Computed values

r2SCAN predicts that the (11-20) surface of LiInSe2 [R-3m] (11.7 Å film) has an ionization potential of 5.7 eV. vdW-DF gives a 2D sheet of monoclinic ordered Hf0.6Ti0.4S0.8Se1.2 [Cm, monoclinic] (2L) (remark: doubtful) an ionization potential of 5.6 eV. AM05 gives the tetragonal AlN (110) surface [P4_2/mnm, tetragonal] (film 13.1 angstroms in thickness) an ionization potential of 5.6 eV. When AlN (P63mc) is measured, the ionisation energy is 9.5 eV (air-exposed epitaxial film, unchanged after sputter and anneal, synchrotron ARUPS). PBEsol gives the monoclinic CsVCl6 (010) surface [C2/m, monoclinic] (film 6.9 angstroms in thickness) an ionization potential of 7.0 eV. rev-vdW-DF2 predicts that the cubic Rb2PdF6 (111) surface [Fm-3m, cubic] (film 9.9 angstroms in thickness) has an ionization potential of 7.0 eV. HSE06@PBE predicts that the scheelite-type BaWO4 (001) surface (film 12.5 angstroms in thickness) has an ionization potential of 8.1 eV. PBEsol+D3(BJ) predicts that the (100) surface of LaInOSe2 [P4/nmm] (8.2 Å film) has an ionization potential of 4.4 eV. HSE06+D3 gives a sheet of Ga4TeS3 [Cm] (2 layers) (remark: doubtful) an ionization potential of 5.3 eV.